Calculated properties

## Li/V co-substituted wurtzite AlN with cation-site fractions of 4.17% Li and 4.17% V, zero pressure, one Al<sub>44</sub>Li<sub>2</sub>V<sub>2</sub>N<sub>48</sub> SQS, single-domain state
DFT-HSE06 results
remark: not checked against measurements
C11: 376 GPa
C12: 136 GPa
C13: 109 GPa
C33: 338 GPa
C44: 114 GPa

## amorphous InGaZnO_x (In/Ga/Zn molar ratio 5/1/6), In atom (with a share of the trapped electrons; neighbours O at 2.12, 2.14 and 2.25 Å; nearest metal In at 2.98 Å; 2.99 Å from the defect) at an O vacancy holding one H (charge -1; as H on metal; the missing O was bonded to 1 In, 1 Ga and 1 Zn; nearest metals Ga at 1.8 Å, Zn at 2.1 Å, In at 2.7 Å, In at 3.0 Å and Zn at 3.0 Å)
DFT-r2SCAN results
remark: not checked against measurements; a learned potential made the glass; it may ionize in a larger cell; metals trap two of the electrons, and in HSE06 such forms are almost never as stable as charge +1; includes a lasting rearrangement of the glass; without the cell's charged background, about 0.2 eV higher per unit of positive charge; with the core hole its sign may differ
In 1s BE shift (initial state only) vs. mean In BE of the defect-free film: 0.36 eV
initial-state In 1s core-level binding energy shift relative to the same atom in the defect-free structure: 0.26 eV

## an isolated pair of neutral F and Br atoms, lowest electronic state found, classical scattering by the repulsive part of the potential, Br striking F at rest, by laboratory energy
scalar-relativistic r2SCAN results
remark: not checked against measurements
nuclear stopping power per unit atomic number density at 521 eV: 421 eV Å²
nuclear stopping power per unit atomic number density at 1562 eV: 780 eV Å²
nuclear stopping power per unit atomic number density at 5206 eV: 1250 eV Å²
nuclear stopping power per unit atomic number density at 15617 eV: 1680 eV Å²

## reaction Mo(cyclo[CCHCHCHCH])CpCl2* → MoCpCl2* + cyclo[CCHCHCHCH]* on Mo(110)
RPBE//rev-vdW-DF2 results
forward barrier E<sub>a</sub>,fwd, referenced to the adsorbed reactant: 0.96 eV

## diamond cubic Si (Fd-3m), Al on Si's site next to N on Si's site, charge -1, spin 1/2, about Cs symmetry, nucleus: Si with 4 Si at 2.35 to 2.36 Å, 3.77 Å from the atom with the most spin
DD-PBE0 on HSE06 geometries results
net spin within the atom's Voronoi cell: 0.032 electrons

## amorphous In-Ga-Zn oxide (In:Ga:Zn = 10:1:1), In atom (neighbours O at 1.98, 2.05, 2.08 and 2.10 Å; nearest metal Ga at 3.17 Å; 3.45 Å from the defect) at interstitial H (charge +1; as a hydroxyl; nearest metals In at 2.6 Å, In at 2.6 Å, Ga at 2.7 Å, In at 3.1 Å and Zn at 3.2 Å)
r2SCAN ΔSCF results
remark: not checked against measurements; a learned potential made the glass; without the cell's charged background, about 0.2 eV higher per unit of positive charge
In 3d binding energy relative to the average for indium in the defect-free film: 0.22 eV

## gas-phase dissociation SiHMeCl2⁺ → SiHCl2 + CH3⁺
ωB97M-V//ωB97X-D3(BJ) results
remark: not checked against measurements
energy of dissociation at 0 K: 3.19 eV

## Ni<sub>2</sub>Al<sub>3</sub> (P-3m1), O bound to the Al vacancy, lowest-energy Al site
r2SCAN+rVV10 on rescaled r2SCAN geometries results
remark: not checked against measurements; includes the vacancy's move to another kind of site
log10 of the vacancy concentration per host atom required to trap 50% of the O at 100 °C: -10.7
log10 of the vacancy concentration per host atom required to trap 50% of the O at 400 °C: -6.1
log10 of the vacancy concentration per host atom required to trap 50% of the O at 800 °C: -3.9

## one Pt atom on free-standing single-layer 1H-MoS<sub>2</sub> with 3 vacant S columns around one ring, as adsorbed, periodic sheet model with 75 atoms
r2SCAN+rVV10 results
highest occupied eigenvalue aligned to the electrostatic vacuum potential on the atom's side: -5.71 eV
lowest unoccupied level relative to vacuum on the atom side: -5.27 eV

## Si-rich hydrogenated amorphous silicon nitride (a-SiN:H, 13 at.% H, Si<sub>52</sub>N<sub>56</sub>H<sub>16</sub> supercell), one H2O molecule, static geometry at the minimum-energy site of one simulation cell, centre 2.13 Å from the closest atom of the guest-free glass, closest contact H···H = 1.71 Å
r2SCAN+rVV10 results
remark: the glass is a bond-switching model; for the intact gas, which may also react with the glass
largest harmonic wavenumber of the guest species with the host immobilized: 3680 cm-1
2nd highest harmonic frequency from the guest-only partial Hessian: 3480 cm-1
3rd highest guest harmonic frequency in the frozen-host approximation: 1620 cm-1
rigid-host harmonic frequency ω of guest mode 4 (in descending order of frequency): 630 cm-1
rigid-host harmonic frequency ω of guest mode 5 (in descending order of frequency): 460 cm-1
rigid-host harmonic frequency ω of guest mode 6 (in descending order of frequency): 380 cm-1

## amorphous SiO<sub>2</sub> with 4.1 OH/nm², reaction O-H* + HfCp2Cl2 → O-Hf(C5H5)2Cl* + HCl (HfCp2Cl2 = dichlorobis(cyclopentadienyl)hafnium) at a full inhibitor layer of (dimethylamino)trimethylsilane (bound by SiMe3(NMe2) + H* → SiC3H9* + C2H7N; 2.8 per nm²), less one molecule per cell,, supercell area of 1.45 nm²
rev-vdW-DF2//r2SCAN+rVV10 results
remark: not checked against measurements; one patch of a glass that a learned potential made; the slab has a lower form
apparent barrier (transition state vs. separated reactants): 0.80 eV
transition-state energy relative to the adsorbed state: 1.56 eV
inhibitor-induced shift in transition-state energy (inhibited minus uninhibited surface, each at its best site): 1.09 eV
reaction energy to the adsorbed products, relative to the separated reactants: 0.73 eV
overall energy change of reaction from isolated reactants to isolated products: 1.04 eV

## gas-phase reaction Mn(MeCp)(CO)3 → Mn(CO)3 + MeCp
a collision-limit estimate on ωB97M(2)//PBE0-D3(BJ) results
remark: not checked against measurements; far from the other functionals; a ground state's spin is unsure
log10 k<sub>∞</sub> (s⁻¹), upper bound, 200 °C: -48.2
log10 k<sub>∞</sub> (s⁻¹), upper bound, 300 °C: -35.9
log10 k<sub>∞</sub> (s⁻¹), upper bound, 400 °C: -27.2

## zincblende InAs, interstitial Mo atom, best-case growth conditions for incorporation, μ_Mo = -0.04 eV with the elemental standard state as zero
r2SCAN+rVV10 with HSE06 band edges results
remark: a lower state may be missing; not checked against measurements
defect formation energy ΔH<sub>D</sub>,q (q = +3, E<sub>F</sub> = E<sub>V</sub>): 2.55 eV
defect formation energy ΔH<sub>D</sub>,q (q = +2, E<sub>F</sub> = E<sub>V</sub>): 2.68 eV
defect formation energy ΔH<sub>D</sub>,q (q = +1, E<sub>F</sub> = E<sub>V</sub>): 2.97 eV
formation energy (E<sub>F</sub> = E<sub>g</sub>/2): 3.10 eV

## single adsorbed Rh atom on Rh(111) surface-alloyed with Zn to 25% of the top layer
r2SCAN+rVV10 results
remark: this method missed its lab check on metal adatoms; the slab's magnetism may be an artefact; the added element's arrangement is assumed
atomic adsorption energy with respect to the isolated atom (negative means binding): -4.334 eV

## the gas-phase ligand exchange Ta(CH3O)5 + AlH3 → TaH(CH3O)4 + AlH2(CH3O)
r2SCAN-D4//ωB97X-D3(BJ) results
remark: not checked against measurements
enthalpy of reaction at 298 K: -7.5 kJ/mol

## interstitial molecular O<sub>2</sub> in low-density amorphous InGaZnO<sub>4</sub> (ρ = 5.53 g/cm³), mean over sites next to voids
HSE06 (relaxed in HSE06) results
remark: a learned potential made the glass; not checked against measurements, and a related check on crystals missed
(0/2−) level's depth below the conduction band minimum: 0.37 eV
(0/−) level's depth below the conduction band minimum: 0.46 eV
(−/2−) level's depth below the conduction band minimum: 0.27 eV